{"formula": "KV2P3O12", "sg": "Cc, No. 9", "xc": "r2SCAN+U", "shortest P–O bond length [Å]": 1.52, "shortest V–O bond length [Å]": 1.84, "shortest K–O bond length [Å]": 2.71}
{"formula": "Ta2Ni2Ir", "sg": "P4/mbm", "xc": "r2SCAN meta-GGA", "NN Ni–Ni separation [Å]": 2.35, "shortest Ta–Ni bond length [Å]": 2.45, "shortest Ni–Ir bond length [Å]": 2.66}
{"formula": "VSrO3", "sg": "I4/mcm, No. 140", "xc": "r2SCAN+U", "shortest V–O bond length [Å]": 1.85, "shortest Sr–O bond length [Å]": 2.70}
{"formula": "ordered CsI0.75Cl0.25", "sg": "Cmmm, No. 65", "xc": "r2SCAN+rVV10", "shortest Cs–Cl bond length [Å]": 3.58, "shortest Cs–I bond length [Å]": 3.75}
{"formula": "InMnCo2", "sg": "P4/mmm, No. 123", "xc": "r2SCAN meta-GGA", "shortest Co–Mn bond length [Å]": 2.53, "shortest Co–In bond length [Å]": 2.67}
{"formula": "C14H12BF2NO2", "sg": "Cc", "xc": "r2SCAN+rVV10", "shortest C–H bond length [Å]": 1.08, "shortest C–N bond length [Å]": 1.31, "shortest C–O bond length [Å]": 1.33, "shortest B–F bond length [Å]": 1.38, "NN C–C separation [Å]": 1.38}
{"formula": "Zn5Pt3Ba2", "sg": "Ibam, No. 72", "xc": "r2SCAN meta-GGA", "shortest Pt–Zn bond length [Å]": 2.56, "shortest Ba–Pt bond length [Å]": 3.35}
{"formula": "AlFeY", "sg": "Amm2, No. 38", "xc": "r2SCAN meta-GGA", "NN Fe–Fe separation [Å]": 2.54, "NN Al–Al separation [Å]": 2.67, "shortest Fe–Al bond length [Å]": 2.67, "shortest Y–Fe bond length [Å]": 3.05}
{"formula": "Sn2Ni2Ca", "sg": "P4/nmm, No. 129", "xc": "r2SCAN meta-GGA", "shortest Ni–Sn bond length [Å]": 2.52, "shortest Ca–Ni bond length [Å]": 3.30}
{"formula": "RuCsH2Cl8", "sg": "C2/m, No. 12", "xc": "r2SCAN+rVV10", "shortest H–Cl bond length [Å]": 1.32, "shortest Ru–Cl bond length [Å]": 2.30, "shortest Cs–Cl bond length [Å]": 3.42}
{"formula": "Sn2Pd9V", "sg": "P4/mmm, No. 123", "xc": "r2SCAN meta-GGA", "NN Pd–Pd separation [Å]": 2.73, "shortest V–Pd bond length [Å]": 2.73, "shortest Pd–Sn bond length [Å]": 2.80}
{"formula": "Ag2OsSc8", "sg": "C2/m, No. 12", "xc": "r2SCAN meta-GGA", "shortest Sc–Os bond length [Å]": 2.68, "shortest Sc–Ag bond length [Å]": 2.71}
{"formula": "PuLiCsCl5", "sg": "C2/c, No. 15", "xc": "r2SCAN+U", "shortest Li–Cl bond length [Å]": 2.40, "shortest Pu–Cl bond length [Å]": 2.73, "shortest Cs–Cl bond length [Å]": 3.38}
{"formula": "Zn3CaFr2F12", "sg": "R-3m, No. 166", "xc": "r2SCAN meta-GGA", "shortest Zn–F bond length [Å]": 1.92, "shortest Ca–F bond length [Å]": 2.25, "shortest Fr–F bond length [Å]": 3.15}
{"formula": "Y5CuAg4", "sg": "P4/mmm", "xc": "r2SCAN meta-GGA", "shortest Y–Cu bond length [Å]": 3.04, "shortest Y–Ag bond length [Å]": 3.13}
{"formula": "AlGa6Mg12", "sg": "R-3, No. 148", "xc": "r2SCAN meta-GGA", "shortest Mg–Ga bond length [Å]": 2.89, "shortest Mg–Al bond length [Å]": 3.06}
{"formula": "Cs2MoO2S2", "sg": "P21/c", "xc": "r2SCAN+rVV10", "shortest Mo–O bond length [Å]": 1.74, "shortest Mo–S bond length [Å]": 2.22, "shortest Cs–O bond length [Å]": 3.03}
{"formula": "Ba3Tc2O9", "sg": "R-3m", "xc": "r2SCAN meta-GGA", "shortest Tc–O bond length [Å]": 1.81, "shortest Ba–O bond length [Å]": 2.78}
{"formula": "GaY3", "sg": "I-4, No. 82", "xc": "r2SCAN meta-GGA", "shortest Y–Ga bond length [Å]": 3.05}
{"formula": "Ta4Pt3S16", "sg": "C2/m", "xc": "r2SCAN+rVV10", "shortest Ta–S bond length [Å]": 2.34, "shortest Pt–S bond length [Å]": 2.37}
{"formula": "PdNaKF6", "sg": "P312, No. 149", "xc": "r2SCAN meta-GGA", "shortest Pd–F bond length [Å]": 1.92, "shortest Na–F bond length [Å]": 2.29, "shortest K–F bond length [Å]": 2.65}
{"formula": "AmAl2AcO6", "sg": "P42/ncm, No. 138", "xc": "r2SCAN meta-GGA", "shortest Al–O bond length [Å]": 1.90, "shortest Am–O bond length [Å]": 2.48, "shortest Ac–O bond length [Å]": 2.58}
{"formula": "PuTb2Rb2S6", "sg": "C2/m, No. 12", "xc": "r2SCAN+rVV10", "shortest Pu–S bond length [Å]": 2.69, "shortest Tb–S bond length [Å]": 2.75, "shortest Rb–S bond length [Å]": 3.33}
{"formula": "Y7CoS5", "sg": "Cmcm", "xc": "r2SCAN meta-GGA", "shortest Y–S bond length [Å]": 2.71, "shortest Y–Co bond length [Å]": 2.83}
{"formula": "La4Sb2PTe", "sg": "P2/m, No. 10", "xc": "r2SCAN+rVV10", "shortest La–P bond length [Å]": 3.09, "shortest La–Sb bond length [Å]": 3.17, "shortest La–Te bond length [Å]": 3.22}
{"formula": "PbTl2GeS4", "sg": "P21/c, No. 14", "xc": "r2SCAN+rVV10", "shortest Ge–S bond length [Å]": 2.18, "shortest Pb–S bond length [Å]": 2.82, "shortest Tl–S bond length [Å]": 3.05}
{"formula": "Be2(AsO4)(OH)·2H2O", "sg": "P21/c, No. 14", "xc": "r2SCAN+rVV10", "shortest H–O bond length [Å]": 0.96, "shortest Be–O bond length [Å]": 1.60, "shortest As–O bond length [Å]": 1.68}
{"formula": "AlTaTiC", "sg": "P-3m1, No. 164", "xc": "r2SCAN meta-GGA", "shortest Ti–C bond length [Å]": 2.11, "shortest Ta–C bond length [Å]": 2.17, "shortest Ta–Al bond length [Å]": 2.86}
{"formula": "Au4Y3Si4", "sg": "Immm, No. 71", "xc": "r2SCAN meta-GGA", "NN Si–Si separation [Å]": 2.34, "shortest Au–Si bond length [Å]": 2.39, "shortest Y–Au bond length [Å]": 3.12, "shortest Y–Si bond length [Å]": 3.14}
{"formula": "Sr8P5I", "sg": "I-4, No. 82", "xc": "r2SCAN+rVV10", "shortest Sr–P bond length [Å]": 2.99, "shortest Sr–I bond length [Å]": 3.30}
{"formula": "CsTlGeO2Se", "sg": "P-1", "xc": "r2SCAN+rVV10", "shortest Ge–O bond length [Å]": 1.72, "shortest Ge–Se bond length [Å]": 2.29, "shortest Tl–O bond length [Å]": 2.48, "shortest Cs–O bond length [Å]": 3.07}
{"formula": "Ga9RbCs2", "sg": "I-4m2, No. 119", "xc": "r2SCAN meta-GGA", "NN Ga–Ga separation [Å]": 2.45, "shortest Rb–Ga bond length [Å]": 3.63, "NN Cs–Cs separation [Å]": 3.71}